## rhombohedral Au2ScInO4 (R-3m)
r²SCAN+rVV10 results
remark: with spin-orbit coupling
energy relative to the most stable decomposition products: 53 meV atom⁻¹

## La3Zn3HfTaO12 (Ia-3)
r²SCAN results
energy relative to the most stable decomposition products: -17 meV atom⁻¹

## triclinic BaAl2HfO6 (P-1)
r²SCAN results
energy relative to the most stable decomposition products: 35 meV atom⁻¹

## monoclinic Tb4Ga13 (P2/m)
r²SCAN results
energy relative to the most stable decomposition products: 36 meV atom⁻¹
N(E_F): 0.34 per eV per atom

## NaCrF6 (P-1)
r²SCAN+U+rVV10 results
energy relative to the most stable decomposition products: 5 meV atom⁻¹

## monoclinic Y2WC2 (C2/c)
r²SCAN results
remark: with spin-orbit coupling
energy relative to the most stable decomposition products: 43 meV atom⁻¹

## NaSr2GdSn12O16 (Pm)
r²SCAN results
remark: with spin-orbit coupling
energy relative to the most stable decomposition products: 107 meV atom⁻¹

## orthorhombic Sr29La2O32 (Cmmm)
r²SCAN results
energy relative to the most stable decomposition products: 19 meV atom⁻¹

## trigonal ordered Ba0.1Ca0.9Ir2 (P-3m1)
r²SCAN results
energy relative to the most stable decomposition products: 42 meV atom⁻¹
cohesive energy E_c: 5.93 eV atom⁻¹

## cubic La32RuBi15Sb15Te (Pm-3m)
r²SCAN+rVV10 results
energy relative to the most stable decomposition products: 28 meV atom⁻¹
N(E_F): 0.05 per eV per atom

## monoclinic Ca3LaGdTh3Br24 (Pm)
r²SCAN+rVV10 results
energy relative to the most stable decomposition products: 34 meV atom⁻¹

## monoclinic Rb5Ce2GdS8 (C2/m)
r²SCAN+rVV10 results
energy relative to the most stable decomposition products: 13 meV atom⁻¹